First-principles data

MACE-MPA-0 (machine-learned potential) run on LaCoNiAs2 (I-4m2) finished: modulus of rigidity (Hill average) = 44.84 GPa, Hill-averaged Young's modulus = 117.1 GPa, C11 = 199.8 GPa, C12 = 57.56 GPa, C13 = 79.86 GPa, C33 = 105.4 GPa
PET-OMat-S (machine-learned potential) run on Cs1 K1 Li1 P1 (R3m, No. 160) finished: modulus of rigidity (Hill average) = 4.82 GPa, Hill-averaged Young's modulus = 11.69 GPa, C11 = 21.97 GPa, C12 = 3.65 GPa, C13 = 3.37 GPa, C33 = 6.29 GPa
PET-OMat-S (machine-learned potential) run on Hf2 O8 Si1 Sn1 (Cmm2, No. 35) finished: modulus of rigidity (Hill average) = 109.5 GPa, Hill-averaged Young's modulus = 279.8 GPa, Poisson's ratio from the Hill-averaged bulk and shear moduli = 0.278, longitudinal sound velocity v_l (polycrystalline) = 6.817 km s⁻¹, polycrystalline transverse sound velocity = 3.780 km s⁻¹, θ_D from the mean sound velocity = 556.8 K
MACE-MPA-0 (machine-learned potential) run on Sc2 Ti1 Zn6 (P6/mmm, No. 191) finished: modulus of rigidity (Hill average) = 55.12 GPa, Hill-averaged Young's modulus = 135.0 GPa, C11 = 184.0 GPa, C12 = 46.20 GPa, C13 = 43.30 GPa, C33 = 118.2 GPa
Stillinger-Weber (force field) run on Hg3 Se2 Te2 Zn1 (Cmm2, No. 35) finished: modulus of rigidity (Hill average) = 17.93 GPa, Hill-averaged Young's modulus = 48.04 GPa, Poisson's ratio from the Hill-averaged bulk and shear moduli = 0.340, longitudinal sound velocity v_l (polycrystalline) = 3.114 km s⁻¹, polycrystalline transverse sound velocity = 1.534 km s⁻¹, θ_D from the mean sound velocity = 166.1 K
PET-OMat-S (machine-learned potential) run on Hf2 Mg3 Ni6 Zr1 (Immm, No. 71) finished: modulus of rigidity (Hill average) = 50.85 GPa, Hill-averaged Young's modulus = 134.1 GPa, maximum zone-centre phonon frequency ω_max of the modelled cell = 298.8 1/cm, mixing energy relative to MgZrNi2 and MgHfNi2 in the Fm-3m structure = 0.288 meV atom⁻¹, Poisson's ratio from the Hill-averaged bulk and shear moduli = 0.319, longitudinal sound velocity v_l (polycrystalline) = 4.870 km s⁻¹
GGA-PBEsol run on Hg3 S2 Te2 Zn1 (Amm2, No. 38) finished: modulus of rigidity (Hill average) = 14.78 GPa, Hill-averaged Young's modulus = 40.45 GPa, maximum zone-centre phonon frequency ω_max of the modelled cell = 248.2 1/cm, Poisson's ratio from the Hill-averaged bulk and shear moduli = 0.368, longitudinal sound velocity v_l (polycrystalline) = 3.117 km s⁻¹, polycrystalline transverse sound velocity = 1.422 km s⁻¹
PET-MAD-S 1.6 (machine-learned potential) run on Ga4 Nb3 Ta1 (Cm, No. 8) finished: modulus of rigidity (Hill average) = 72.19 GPa, Hill-averaged Young's modulus = 187.1 GPa, maximum zone-centre phonon frequency ω_max of the modelled cell = 293.2 1/cm, mixing energy relative to NbGa and TaGa in the Cmcm structure = 0.438 meV atom⁻¹, Poisson's ratio from the Hill-averaged bulk and shear moduli = 0.296, longitudinal sound velocity v_l (polycrystalline) = 5.174 km s⁻¹
MACE-MPA-0 (machine-learned potential) run on SrLa2AlN (P4/mmm) finished: modulus of rigidity (Hill average) = 35.76 GPa, Hill-averaged Young's modulus = 89.04 GPa, C11 = 101.9 GPa, C12 = 49.78 GPa, C13 = 27.95 GPa, C33 = 109.7 GPa
PET-OMAD-S (machine-learned potential) run on C4 Mo3 W1 (P-6m2, No. 187) finished: modulus of rigidity (Hill average) = 221.7 GPa, Hill-averaged Young's modulus = 544.4 GPa, C11 = 578.6 GPa, C12 = 173.6 GPa, C13 = 187.0 GPa, C33 = 778.6 GPa
PET-OMAD-S (machine-learned potential) run on wolframite-type gallium niobate finished: modulus of rigidity (Hill average) = 73.64 GPa, Hill-averaged Young's modulus = 196.3 GPa, Poisson's ratio from the Hill-averaged bulk and shear moduli = 0.333, longitudinal sound velocity v_l (polycrystalline) = 7.053 km s⁻¹, polycrystalline transverse sound velocity = 3.529 km s⁻¹, θ_D from the mean sound velocity = 536.4 K
GGA-PBEsol run on Al2 B2 Ga1 P5 (Imm2, No. 44) finished: modulus of rigidity (Hill average) = 66.07 GPa, Hill-averaged Young's modulus = 165.0 GPa, Poisson's ratio from the Hill-averaged bulk and shear moduli = 0.249, theoretical Vickers hardness (H_v, empirical model) = 9.977 GPa, longitudinal sound velocity v_l (polycrystalline) = 8.085 km s⁻¹
PET-OMat-S (machine-learned potential) run on Co1 Nb2 Pd3 (C2, No. 5) finished: modulus of rigidity (Hill average) = 60.95 GPa, Hill-averaged Young's modulus = 163.8 GPa, maximum zone-centre phonon frequency ω_max of the modelled cell = 236.3 1/cm, mixing energy relative to NbPd2 and NbCo2 in the Immm structure = 54.60 meV atom⁻¹, Poisson's ratio from the Hill-averaged bulk and shear moduli = 0.344, longitudinal sound velocity v_l (polycrystalline) = 5.024 km s⁻¹
GGA-PBEsol run on Na5 P2 Rb1 (P3m1, No. 156) finished: modulus of rigidity (Hill average) = 10.44 GPa, Hill-averaged Young's modulus = 26.16 GPa, C11 = 44.25 GPa, C12 = 18.02 GPa, C13 = 9.24 GPa, C33 = 17.76 GPa
PET-MAD-S 1.6 (machine-learned potential) run on Ga2Al4P3Sb3 (P3m1) finished: modulus of rigidity (Hill average) = 34.15 GPa, Hill-averaged Young's modulus = 86.46 GPa, C11 = 105.4 GPa, C12 = 40.60 GPa, C13 = 30.86 GPa, C33 = 140.4 GPa
PET-OMat-S (machine-learned potential) run on Co4AlInGaGe (Pmm2) finished: modulus of rigidity (Hill average) = 51.28 GPa, Hill-averaged Young's modulus = 138.1 GPa, maximum zone-centre phonon frequency ω_max of the modelled cell = 299.5 1/cm, mixing energy relative to Co4AlIn2Ge and Co4AlGa2Ge in the Pmmm structure = 3.625 meV atom⁻¹, Poisson's ratio from the Hill-averaged bulk and shear moduli = 0.346, longitudinal sound velocity v_l (polycrystalline) = 5.109 km s⁻¹